Compound & System & Functional & Remark & Specific resistance [fΩ m²] & Mean electron reflection probability [%] & Landauer conductance per area [×10¹⁵ S/m²] \\
\hline
7 atomic layers of N-terminated rocksalt TiN(111) between CsCl-type IrAl(110) leads & listed from the bottom up, matched at 6:10:6 surface cells, strained by up to 1.3%, each crystal's close-packed rows turned from the last one's by 19° then 19° & PBEsol with spin–orbit coupling + Landauer transport & the same calculation in r2SCAN missed its lab check on sharp joins of pure metals; an idealized interface & 10.5 & 76.2 & 0.07248 \\
Σ57 (774)[1-10] symmetric tilt grain boundary in bcc W & - & LAK + Landauer transport & the same calculation in r2SCAN missed its lab check & 1.84 & 57.3 & 0.3109 \\